{"formula": "Tb2MnGa6", "sg": "Fm-3m", "xc": "r2SCAN", "Fermi-level DOS projected onto Tb 5d orbitals (per eV per Tb atom)": 0.35, "Fermi-level DOS projected onto Mn 3d orbitals (per eV per Mn atom)": 0.38, "Fermi-level DOS projected onto Ga 4s orbitals (per eV per Ga atom)": 0.022, "Fermi-level DOS projected onto Ga 4p orbitals (per eV per Ga atom)": 0.15}
{"formula": "TiNb3Ir4", "sg": "P4/mmm", "xc": "r2SCAN", "Fermi-level DOS projected onto Ti 3d orbitals (per eV per Ti atom)": 0.70, "Fermi-level DOS projected onto Nb 4d orbitals (per eV per Nb atom)": 0.92, "Fermi-level DOS projected onto Ir 5d orbitals (per eV per Ir atom)": 0.34}
{"formula": "Y4Sb2PS", "sg": "P2/m", "xc": "r2SCAN+rVV10", "Fermi-level DOS projected onto Y 4d orbitals (per eV per Y atom)": 0.37, "Fermi-level DOS projected onto Sb 5s orbitals (per eV per Sb atom)": 0.002, "Fermi-level DOS projected onto Sb 5p orbitals (per eV per Sb atom)": 0.097, "Fermi-level DOS projected onto P 3p orbitals (per eV per P atom)": 0.059, "Fermi-level DOS projected onto S 3p orbitals (per eV per S atom)": 0.043}
{"formula": "Sr2CuIn8", "sg": "P4/mmm", "xc": "r2SCAN", "Fermi-level DOS projected onto Sr 4d orbitals (per eV per Sr atom)": 0.55, "Fermi-level DOS projected onto Cu 3d orbitals (per eV per Cu atom)": 0.15, "Fermi-level DOS projected onto In 5s orbitals (per eV per In atom)": 0.10, "Fermi-level DOS projected onto In 5p orbitals (per eV per In atom)": 0.43}
{"formula": "Ca2Ir2In3Ga", "sg": "Cm", "xc": "r2SCAN", "Fermi-level DOS projected onto Ca 3d orbitals (per eV per Ca atom)": 0.30, "Fermi-level DOS projected onto Ir 5d orbitals (per eV per Ir atom)": 0.49, "Fermi-level DOS projected onto In 5s orbitals (per eV per In atom)": 0.061, "Fermi-level DOS projected onto In 5p orbitals (per eV per In atom)": 0.47, "Fermi-level DOS projected onto Ga 4s orbitals (per eV per Ga atom)": 0.055, "Fermi-level DOS projected onto Ga 4p orbitals (per eV per Ga atom)": 0.45}
{"formula": "TaFe2Al5", "sg": "I4/mmm", "xc": "r2SCAN", "Fermi-level DOS projected onto Ta 5d orbitals (per eV per Ta atom)": 0.53, "Fermi-level DOS projected onto Fe 3d orbitals (per eV per Fe atom)": 0.79, "Fermi-level DOS projected onto Al 3p orbitals (per eV per Al atom)": 0.093}
{"formula": "ZrPdIn", "sg": "P63/mmc", "xc": "r2SCAN", "Fermi-level DOS projected onto Zr 4d orbitals (per eV per Zr atom)": 0.78, "Fermi-level DOS projected onto Pd 4d orbitals (per eV per Pd atom)": 0.20, "Fermi-level DOS projected onto In 5s orbitals (per eV per In atom)": 0.061, "Fermi-level DOS projected onto In 5p orbitals (per eV per In atom)": 0.35}
{"formula": "Ta13W3", "sg": "Amm2", "xc": "r2SCAN", "Fermi-level DOS projected onto Ta 5d orbitals (per eV per Ta atom)": 0.93, "Fermi-level DOS projected onto W 5d orbitals (per eV per W atom)": 0.71}
{"formula": "LaIn", "sg": "Cmcm", "xc": "r2SCAN", "Fermi-level DOS projected onto La 5d orbitals (per eV per La atom)": 0.52, "Fermi-level DOS projected onto La 4f orbitals (per eV per La atom)": 0.061, "Fermi-level DOS projected onto In 5s orbitals (per eV per In atom)": 0.026, "Fermi-level DOS projected onto In 5p orbitals (per eV per In atom)": 0.19}
{"formula": "Ba2ScPt7As3", "sg": "I-4m2", "xc": "r2SCAN", "Fermi-level DOS projected onto Ba 5d orbitals (per eV per Ba atom)": 0.20, "Fermi-level DOS projected onto Sc 3d orbitals (per eV per Sc atom)": 0.13, "Fermi-level DOS projected onto Pt 5d orbitals (per eV per Pt atom)": 0.38, "Fermi-level DOS projected onto As 4s orbitals (per eV per As atom)": 0.027, "Fermi-level DOS projected onto As 4p orbitals (per eV per As atom)": 0.39}
{"formula": "Pd12SnSb3", "sg": "P4/mmm", "xc": "r2SCAN", "Fermi-level DOS projected onto Pd 4d orbitals (per eV per Pd atom)": 0.47, "Fermi-level DOS projected onto Sn 5s orbitals (per eV per Sn atom)": 0.048, "Fermi-level DOS projected onto Sn 5p orbitals (per eV per Sn atom)": 0.37, "Fermi-level DOS projected onto Sb 5s orbitals (per eV per Sb atom)": 0.049, "Fermi-level DOS projected onto Sb 5p orbitals (per eV per Sb atom)": 0.92}
{"formula": "Tl3Bi2CrTe6", "sg": "C2/m", "xc": "r2SCAN+rVV10", "Fermi-level DOS projected onto Tl 6s orbitals (per eV per Tl atom)": 0.005, "Fermi-level DOS projected onto Tl 6p orbitals (per eV per Tl atom)": 0.017, "Fermi-level DOS projected onto Bi 6s orbitals (per eV per Bi atom)": 0.00, "Fermi-level DOS projected onto Bi 6p orbitals (per eV per Bi atom)": 0.011, "Fermi-level DOS projected onto Cr 3d orbitals (per eV per Cr atom)": 0.10, "Fermi-level DOS projected onto Te 5s orbitals (per eV per Te atom)": 0.003}